## (10-10) α-quartz SiO2 bearing 7.6 vicinal OH groups per nm², etch step (*O)3SiF + HCl(g) → (*O)2SiClF + *OH (HCl breaking the Si-O back bond), cell area 1.31 nm²
r2SCAN+rVV10 results
Si-Cl distance at the transition state (a bond that the reaction forms): 2.64 Å
O-H distance at the transition state (a bond that the reaction forms): 1.02 Å
Cl-H distance at the transition state (a bond that the reaction breaks): 1.96 Å
Si-O distance at the transition state (a bond that the reaction breaks): 1.81 Å

## Si(100)-(2×1), with one H on each dimer atom, etch step (*Si)SiCl3 + Cl(g) → *Si• + SiCl4(g) (Cl• breaking the last Si-Si back bond; once the site has reacted with 2 HCl), 1.18 nm² cell
r2SCAN+rVV10 results
Si-Cl distance at the transition state (a bond that the reaction forms): 2.87 Å
Si-Si distance at the transition state (a bond that the reaction breaks): 2.45 Å
lower bound on the transition state's imaginary frequency: 194 cm-1